cubic TaCo2Al (Fm-3m, no. 225), mercury atom occupying an aluminum lattice site, 1/8 substitution / rMS-RPBEl / electronic density of states near the Fermi level (within about 0.4 eV) 0.263 states/eV per atom / spin polarization near the Fermi level 93.48 % / total spin moment ms of the cell 15 Bohr magnetons / maximum local spin moment 1.064 Bohr magnetons
Zr3PdZn8 (Cm) / HSE / electronic density of states near the Fermi level (within about 0.4 eV) 0.448 states/eV per atom
hexagonal Hf3Pd2Al3 (P-62m, no. 189) / rev-vdW-DF2 / electronic density of states near the Fermi level (within about 0.4 eV) 0.577 states/eV per atom
tetragonal SrLa3Au4 (P4/mmm, no. 123), neutral strontium-on-lanthanum antisite defect (site 2 of 3), 32-site supercell / GGA-PBEsol / electronic density of states near the Fermi level (within about 0.4 eV) 0.778 states/eV per atom
BaPd2Al9 (P6/mmm), Pt substituting for Pd, 1 in 4 / BLYP / electronic density of states near the Fermi level (within about 0.4 eV) 0.364 states/eV per atom
tetragonal MnFe4Ni15 (P4/mmm, no. 123) / AM05 / electronic density of states near the Fermi level (within about 0.4 eV) 0.884 states/eV per atom / spin polarization near the Fermi level -45.49 % / maximum local spin moment 3.272 Bohr magnetons
trigonal ordered PtSe1.6Te0.4 (P-3m1, no. 164), phosphorus atom occupying a selenium lattice site (site 3 of 4), 1/24 substitution / r²SCAN+D3(BJ)-ATM / electronic density of states near the Fermi level (within about 0.4 eV) 0.251 states/eV per atom
hexagonal ScPd2Zn3 (P6/mmm, no. 191) / WC / electronic density of states near the Fermi level (within about 0.4 eV) 0.546 states/eV per atom
cubic TaAl7 (Fm-3m, no. 225) / GGA-PBEsol / electronic density of states near the Fermi level (within about 0.4 eV) 0.613 states/eV per atom
tetragonal ScTi2Fe3 (P4/mmm, no. 123) / r²SCAN+rVV10 / electronic density of states near the Fermi level (within about 0.4 eV) 0.687 states/eV per atom
tetragonal Mn2Fe4Ga2C (P4/mmm, no. 123) / GGA-PBEsol / electronic density of states near the Fermi level (within about 0.4 eV) 0.740 states/eV per atom / spin polarization near the Fermi level -32.23 % / G_VRH 87.66 GPa / Young's modulus (Voigt–Reuss–Hill average) 228.3 GPa / elastic modulus C11 356.4 GPa / elastic modulus C12 90.23 GPa
rhombohedral Ti2AlN (R3m, no. 160) / HSE12 / electronic density of states near the Fermi level (within about 0.4 eV) 0.308 states/eV per atom
tetragonal Sr2Ag3AlSn4 (P-4m2, no. 115), neutral silver-on-tin antisite defect (site 1 of 3), 30-site supercell / HSE / electronic density of states near the Fermi level (within about 0.4 eV) 0.251 states/eV per atom
cubic HfFe4Pd (F-43m, no. 216), neutral iron vacancy defect, 24-site supercell / HSE / electronic density of states near the Fermi level (within about 0.4 eV) 0.488 states/eV per atom / spin polarization near the Fermi level -28.56 % / total spin moment ms of the cell 39.42 Bohr magnetons / maximum local spin moment 3.079 Bohr magnetons
Ni3Zn4 (P63/m) / r²SCAN / electronic density of states near the Fermi level (within about 0.4 eV) 0.545 states/eV per atom
tetragonal HfNiGe2 (P4/nmm, no. 129), neutral germanium self-interstitial, 32-site supercell / r²SCAN+rVV10 / electronic density of states near the Fermi level (within about 0.4 eV) 0.541 states/eV per atom